| compound | space group | system | theory | remark | result |
|---|---|---|---|---|---|
| Ba2ZnAsBi | Ima2 | +2.4% uniaxial strain along [100], other dimensions held | GGA-PBE | - | energy difference ΔE with respect to the unstrained lattice 3.512 meV atom⁻¹; stress along the uniaxial loading direction (positive for tension) 1.359 GPa |
| GeSi2O6 | C2 | +3% uniaxial strain along [100] | PET-OMat-S (machine-learned potential) | - | energy difference ΔE with respect to the unstrained lattice 2.616 meV atom⁻¹; stress along the uniaxial loading direction (positive for tension) 2.077 GPa |
| PtS₂Se₂Sn | No. 156 | [112̄0]–[0001] shear strain: +3.38% | PBE+D3(BJ) | - | energy difference ΔE with respect to the unstrained lattice 1.223 meV atom⁻¹; σ_shear 0.537 GPa |
| strontium niobium oxide (SrNb₂O₆) | No. 123 | ε_biax = +1.5% in the (001) plane | PET-OMat-S (machine-learned potential) | - | energy difference ΔE with respect to the unstrained lattice 7.347 meV atom⁻¹; mean biaxial stress (tension positive) 5.311 GPa |
| ordered Si₀.₅Ge₀.₂₅Sn₀.₂₅ | No. 115 | ε_biax = -1% in the (110) plane | r²SCAN | - | energy difference ΔE with respect to the unstrained lattice 2.173 meV atom⁻¹; mean biaxial stress (tension positive) -1.399 GPa |
| ordered Ba₀.₅Ca₀.₅TiO₃ | No. 123 | ε_biax = +1.5% in the (110) plane | rigid-ion Morse (force field) | - | energy difference ΔE with respect to the unstrained lattice 5.786 meV atom⁻¹; mean biaxial stress (tension positive) 4.986 GPa |
| intermetallic Co₃NiCu₄ | No. 5 | ε_biax = -0.5% in the (100) plane | MACE-MPA-0 (machine-learned potential) | - | energy difference ΔE with respect to the unstrained lattice 0.636 meV atom⁻¹; mean biaxial stress (tension positive) -1.802 GPa |
| intermetallic Mn₂CoNi | No. 10 | +2.4% (001) biaxial strain, out-of-plane dimension fixed | MEAM (force field) | - | energy difference ΔE with respect to the unstrained lattice 15.27 meV atom⁻¹; mean biaxial stress (tension positive) 8.215 GPa |
| α-GaLiO₂ | - | -0.5% strain applied along the [0001] axis | PET-OMat-S (machine-learned potential) | - | energy difference ΔE with respect to the unstrained lattice 0.164 meV atom⁻¹; stress along the uniaxial loading direction (positive for tension) -1.104 GPa |
| PbSeSnTe | No. 123 | +3% (001) biaxial strain, out-of-plane dimension fixed | SCAN | - | energy difference ΔE with respect to the unstrained lattice 20.00 meV atom⁻¹; mean biaxial stress (tension positive) 3.217 GPa |
| NbW3C4 | Imm2 | -3% biaxial strain in the (100) plane | MACE-MPA-0 (machine-learned potential) | - | energy difference ΔE with respect to the unstrained lattice 51.21 meV atom⁻¹; mean biaxial stress (tension positive) -26.16 GPa |
| Fe5Pt2Ni3 | P4/mmm | -1% biaxial strain in the (001) plane | PET-OMat-S (machine-learned potential) | - | energy difference ΔE with respect to the unstrained lattice 2.168 meV atom⁻¹; mean biaxial stress (tension positive) -2.947 GPa |
| TiSi | Cmmm | +3% biaxial strain in the (001) plane | LDA | doubtful | energy difference ΔE with respect to the unstrained lattice 14.38 meV atom⁻¹ |
| magnesium lanthanum tungsten oxide (MgLa₂WO₆) | No. 148 | ε_biax = +2.4% in the (112̄0) plane | r²SCAN | - | energy difference ΔE with respect to the unstrained lattice 11.46 meV atom⁻¹; mean biaxial stress (tension positive) 5.825 GPa |
| Ge₇Si₅ | No. 156 | ε_biax = +1.5% in the (101̄0) plane | GFN1-xTB (tight binding) | - | energy difference ΔE with respect to the unstrained lattice 4.528 meV atom⁻¹; mean biaxial stress (tension positive) 2.022 GPa |
| AsGaIn₂Sb₂ | No. 31 | +1.2% strain applied along the [100] axis | LDA | - | energy difference ΔE with respect to the unstrained lattice 0.976 meV atom⁻¹; stress along the uniaxial loading direction (positive for tension) 0.868 GPa |
| scandium indium nitride (Sc₆InN₇) | No. 166 | ε_biax = -3% in the (0001) plane | MACE-MPA-0 (machine-learned potential) | - | energy difference ΔE with respect to the unstrained lattice 32.83 meV atom⁻¹; mean biaxial stress (tension positive) -15.81 GPa |
| Zn2STe | P3m1 | -1.5% biaxial strain in the (11-20) plane | PBE+D3(BJ) | - | energy difference ΔE with respect to the unstrained lattice 3.750 meV atom⁻¹; mean biaxial stress (tension positive) -1.617 GPa |
| ordered MoS₁.₅Se₀.₅ | No. 11 | ε_biax = +2.4% in the (001) plane | PET-OMat-S+D3(BJ) (machine-learned potential) | - | energy difference ΔE with respect to the unstrained lattice 15.28 meV atom⁻¹; mean biaxial stress (tension positive) 5.530 GPa |
| ordered CuIn₀.₅Ga₀.₅O₂ | No. 164 | +2% strain applied along the [0001] axis | GGA-PBEsol | - | energy difference ΔE with respect to the unstrained lattice 4.857 meV atom⁻¹; stress along the uniaxial loading direction (positive for tension) 6.460 GPa |
| LiBr | - | sheet, +3.2% biaxial strain in its plane | GGA-PBEsol | - | energy difference ΔE with respect to the unstrained lattice 7.223 meV atom⁻¹; mean normal membrane stress (tension positive) 0.870 N/m |
| Pd4Au3Ag2Sn3 | P-3m1 | +1.2% biaxial strain in the (11-20) plane | PET-OMat-S (machine-learned potential) | - | energy difference ΔE with respect to the unstrained lattice 1.906 meV atom⁻¹; mean biaxial stress (tension positive) 1.343 GPa |
| tungsten sulfide (WS₂) | - | two-dimensional crystal, +1% uniaxial strain along the shortest lattice vector | rSCAN | - | energy difference ΔE with respect to the unstrained lattice 1.245 meV atom⁻¹; σ2D (uniaxial, tensile positive) 1.425 N/m |
| ordered MoSSe₀.₅Te₀.₅ | No. 156 | under uniaxial strain of +2% in the [0001] direction, other dimensions fixed | PBE+D3(BJ) | - | energy difference ΔE with respect to the unstrained lattice 1.224 meV atom⁻¹; stress along the uniaxial loading direction (positive for tension) 1.146 GPa |